formula & space group & theory & calculated widest gap near the Fermi level [eV] & calculated gap between filled and empty levels [eV] \\
\hline
BaWN3 & C2/m & GW (G₀W₀@r2SCAN) & 2.028 & 2.028 \\